formula	symmetry	case	theory	remark	result
TiRhCl6	C2	sheet, 1 layer	PBE+D3(BJ)	doubtful: the cell's symmetry or starting geometry may have kept it from a lower structure	mean distance to the nearest neighbour 2.374 Å; height between the outermost atoms 2.733 Å; lattice constant a 6.057 Å
hcp iridium	-	(0001) face, 11.1 Å film	GGA-PBE	-	mean distance to the nearest neighbour 2.698 Å; distance between the film's outermost nuclei 8.771 Å; shortest distance between two atoms 2.693 Å
In2SeS	Pmn2_1	(100) face, 8.2 Å film	GGA-PBE	-	mean distance to the nearest neighbour 2.535 Å; distance between the film's outermost nuclei 6.839 Å; shortest distance between two atoms 2.412 Å
ZnMgSe2	P3m1	(11-20) face, 6.2 Å film	GGA-PBE	-	mean distance to the nearest neighbour 2.461 Å; distance between the film's outermost nuclei 4.514 Å; shortest distance between two atoms 2.393 Å
PtTiSi2	Pmn2_1	(100) face, 6.0 Å film	GGA-PBEsol	-	mean distance to the nearest neighbour 2.487 Å; distance between the film's outermost nuclei 4.285 Å; shortest distance between two atoms 2.416 Å
CdBaSbF	P4/nmm	(100) face, 6.8 Å film	r²SCAN	-	mean distance to the nearest neighbour 2.696 Å; distance between the film's outermost nuclei 5.163 Å; shortest distance between two atoms 2.530 Å
WTa	Cmmm	(100) face, 8.1 Å film	GGA-PBE	-	mean distance to the nearest neighbour 2.692 Å; distance between the film's outermost nuclei 6.309 Å; shortest distance between two atoms 2.632 Å
In	I4/mmm	(001) surface, 13.5 Å film	GGA-PBEsol	-	mean distance to the nearest neighbour 3.269 Å; distance between the film's outermost nuclei 11.32 Å
altaite (lead monotelluride)	-	(110) face, 4.6 Å film	GGA-PBE	-	mean distance to the nearest neighbour 3.057 Å; distance between the film's outermost nuclei 2.450 Å; shortest distance between two atoms 3.057 Å
Bi (elemental bismuth)	-	thin (0001)-oriented layer, about 8 Å thick, with In for the outermost Bi	GGA-PBEsol	-	mean distance to the nearest neighbour 2.938 Å; height between the outermost atoms 4.941 Å; distance from a replaced site to the nearest atom of the rest of the film 2.938 Å
InGaSe2	C2/m	sheet, 1 layer	PBE+D3(BJ)	-	mean distance to the nearest neighbour 2.573 Å; height between the outermost atoms 3.489 Å; lattice constant a 3.910 Å; lattice constant b 10.52 Å
ZnCdSe2	P3m1	(11-20) face, 6.3 Å film	GGA-PBE	-	mean distance to the nearest neighbour 2.487 Å; distance between the film's outermost nuclei 4.690 Å; shortest distance between two atoms 2.404 Å
VTiTaC3	I4mm	(110) surface, 6.5 Å film	GGA-PBEsol	-	mean distance to the nearest neighbour 2.060 Å; distance between the film's outermost nuclei 4.485 Å; shortest distance between two atoms 1.940 Å
Nb2RhGa	Pmmm	(110) surface, 9.3 Å film	GGA-PBEsol	-	mean distance to the nearest neighbour 2.685 Å; distance between the film's outermost nuclei 7.594 Å; shortest distance between two atoms 2.645 Å
SbVC2	R3m	sheet, 2 layers	PBE+D3(BJ)	-	mean distance to the nearest neighbour 2.000 Å; height between the outermost atoms 10.33 Å; mean spacing of the layers 6.908 Å
InSb (indium monoantimonide)	Pmmn	(010) face, 9.1 Å film	GGA-PBE	-	mean distance to the nearest neighbour 3.045 Å; distance between the film's outermost nuclei 6.121 Å; shortest distance between two atoms 3.029 Å